Calculated properties

Calculations on Al₃CuPt₄ (P2/m) with WC yield a density of states within about 0.2 eV of the Fermi level of 0.317 states/eV per atom.